Simulation summary

Mo (space group Im-3m), ordered alloy with Zn on 1 of 16 Mo sites, neutral Mo15Zn cell of symmetry Pm-3m, in tension along [100], other stresses relaxed
functional: r2SCAN
remark: not checked against measurements; earlier instabilities weren't tested
ideal tensile strength (ITS, first local maximum in true stress): 25.4 GPa
nominal tensile strain at the stress maximum: 12.5 %
solute-induced relative change in the host's ideal strength in tension: -19.4 %

a perfect crystal of fcc Cu, pulled normal to (-1-15) at 0 K with the lateral lattice held and no shear, in its smallest cell, which allows no slip
functional: r2SCAN
remark: not checked against measurements
theoretical tensile strength from the maximum of the normal stress–strain curve: 24.6 GPa

columbium carbide (NbC) (space group Fm-3m, No. 225), stretched along [110], otherwise unconstrained
functional: RPBE
remark: the same calculation in r2SCAN missed its lab check; in r2SCAN an instability sets in before the peak
ideal tensile strength (ITS, first local maximum in true stress): 54.6 GPa